BEEF-vdW run on Co2Pd4Ni3 [C2/m] finished: density of states within about 0.2 eV of the Fermi level = 1.184 states/eV per atom, spin polarisation near the Fermi level = -75.49 %, largest spin moment on one atom = 1.885 μB